rhombohedral In2GaNpBr6 (R3) | r2SCAN+rVV10 | magnetic moment: 0.40 μ_B/atom